First-principles data

Calculations on the reaction Ge-Se + H2S → Ge-SH + H-Se of one molecule with one Ge-Se bond in GeSe₂ (amorphous) (at one 2.39 Å bond picked as typical, with the attacked Ge bonded to 4 Se, and the leaving Se to 1 Se and 1 Ge at an angle of 102° to the bond, before the molecule comes) with r2SCAN+rVV10 (remark: a learned potential made the glass) yield a net atomic charge on the attacked Ge (Bader) of 0.96 e and a Bader charge on the leaving Se atom of -0.22 e.
With r2SCAN+rVV10, we obtain for the reaction Ge-Se + H2 → Ge-H + H-Se of one molecule with one Ge-Se bond in GeSe (amorphous) (at one 2.38 Å bond picked as typical, with the attacked Ge bonded to 2 Se and 2 Ge, and the leaving Se to 2 Ge at an angle of 105° to the bond, before the molecule comes) (remark: a learned potential made the glass) a net atomic charge on the attacked Ge (Bader) of 0.46 e and a Bader charge on the leaving Se atom of -0.56 e.
Calculations on the reaction Ge-S + HBr → Ge-Br + H-S of one molecule with one Ge-S bond in GeS₂ (amorphous) (at one typical 2.22 Å bond of the attacked GeS4 unit, leaving S shared by 2 Ge with a bond angle of 106°, molecule adjacent prior to reaction) with r2SCAN+rVV10 (remark: a learned potential made the glass) yield a net atomic charge on the attacked Ge (Bader) of 1.40 e, a Bader charge on the leaving S atom of -0.68 e, a Bader effective charge of the Br atom originating from the molecule of -0.28 e and a net Bader charge on the transferring H of 0.20 e.